Calculated properties

Formula, Case, Method, Remark, Harmonic free energy of adsorption at 10 Pa (200 °C) [eV], Harmonic free energy of adsorption at 10 Pa (300 °C) [eV], Harmonic free energy of adsorption at 10 Pa (400 °C) [eV]
HiPr-amd adsorbed on Al-terminated NiAl(100), "HiPr-amd: N,N'-diisopropylacetamidine", r2SCAN+rVV10//rev-vdW-DF2, the same calculation in rev-vdW-DF2 missed its lab check on binding energies, -1.37, -1.03, -0.69